Q: What does detailed balance with unit sticking on optB88-vdW//rev-vdW-DF2 give for BHCl2_ads on molybdenum (111) (remark: the same calculation in rev-vdW-DF2 missed its lab check on binding energies)?
A: The log10 of the desorption rate constant in s⁻¹ (200 °C) is -9.4, the log10 of the desorption rate constant in s⁻¹ (300 °C) is -4.9 and the log10 of the desorption rate constant in s⁻¹ (400 °C) is -1.7.